According to G0W0 with spin-orbit coupling, Ge2TeS [P21/m] has a theoretical energy band gap of 0.9 eV. At the r²SCAN+rVV10 level, a (111)-oriented surface of MgPtIn [F4̄3m] shows a specific surface energy of 1.1 J m-2. According to HSE06, Zn₂₇O₂₆S [F4̄3m] has a net magnetization of 0.0 μ_B/atom. According to r²SCAN+rVV10, Ca₂GdO₃ [P3̄m1] has a shear modulus of 85 GPa and an E of 210 GPa. At the r2SCAN level, Ga₂SnO₄ [Ama2] (remark: with most of the surface rearranged) shows a flatness of the Wulff polyhedron of 1, a Wulff area fraction of the main facet family of 31 % and a mean surface energy of the equilibrium morphology of 0.89 J m-2. According to r²SCAN+rVV10, Ba19Ga9N9 [C2/m] has a net magnetization of 0.0 μ_B/atom. At the r²SCAN+rVV10 level, Sc₅O₆ [C2/m] shows a theoretical density of 4.22 g cm⁻³, a formation energy ΔEcp relative to the most competing phases of 72 meV per atom, an atomization energy per atom of 6.96 eV/atom and a total density of states (TDOS) at EF of 0.35 per eV per atom. According to r2SCAN, a (112)-oriented surface of ScIrAl [Pnma] has a specific surface energy of 1.7 J m-2.